DFT results

An ordered monolayer of the sulfonic acid C6H6O3S (R-SO3H → RSO3* + H*, R = phenyl, H* on a surface anion) on bare rutile TiO₂(110) (molecules packed at 3.49 per nm², 2 to a cell) was studied in rev-vdW-DF2 (remark: sensitive to the slab's thickness), where its average number of molecule–surface bonds equals 1.5 per molecule and its mean O_ads–Ti_surf bond length equals 2.05 Å.